## Ba1 Cd1 In1 Pt2 (space group F222)
DFT-PBEsol results
remark: doubtful: it relaxed to a cell whose proportions differ from the given one's by over 8%
lowest optical phonon at the zone centre (negative if imaginary): 70.09 cm⁻¹

## Ca1 O2 Zn1 (space group P3_121)
DFT-PBEsol results
lowest optical phonon at the zone centre (negative if imaginary): 31.27 cm⁻¹
mean electronic relative permittivity: 3.987
long-wavelength refractive index (mean over directions): 1.997
birefringence (extraordinary less ordinary index): 0.009

## GaAlAsSb (space group Pmc21), +0.5% biaxial strain in the (100) plane
DFT-PBEsol results
lowest optical phonon at the zone centre (negative if imaginary): 46.42 cm⁻¹

## Ba1 F1 Na1 S1 (space group P4/nmm)
DFT-PBEsol results
lowest optical phonon at the zone centre (negative if imaginary): 70.90 cm⁻¹
mean electronic relative permittivity: 3.815
long-wavelength refractive index (mean over directions): 1.953
birefringence (extraordinary less ordinary index): -0.079

## Ru1 V3 (space group Immm), fixed Nb3Ru cell
DFT-PBEsol results
lowest optical phonon at the zone centre (negative if imaginary): 104.7 cm⁻¹

## Ba1 La1 O6 Sr1 Ta1 (space group Cm)
DFT-PBEsol results
lowest optical phonon at the zone centre (negative if imaginary): 10.22 cm⁻¹

## O3 W1 (space group P-42_1m), +0.75% biaxial strain parallel to (001)
DFT-PBEsol results
lowest optical phonon at the zone centre (negative if imaginary): 43.13 cm⁻¹

## Ni1 Ti2 W1 (space group Fm-3m)
EAM (force field) results
lowest optical phonon at the zone centre (negative if imaginary): 174.4 cm⁻¹

## Rh9 Ta2 Ti1 (space group P-3m1)
DFT-r2SCAN results
lowest optical phonon at the zone centre (negative if imaginary): 100.2 cm⁻¹

## Sc3Zn2Ge (space group P-3m1)
DFT-HSE06 results
lowest optical phonon at the zone centre (negative if imaginary): 109.0 cm⁻¹

## Ag1 H2 I4 Rb1 (space group I222)
DFT-PBEsol results
lowest optical phonon at the zone centre (negative if imaginary): 17.96 cm⁻¹
mean electronic relative permittivity: 4.232
long-wavelength refractive index (mean over directions): 2.057

## Mg2Cd4S3Se3 (space group P3m1), +2% biaxial strain in the (0001) plane, other dimensions held
DFT-PBEsol results
lowest optical phonon at the zone centre (negative if imaginary): 25.00 cm⁻¹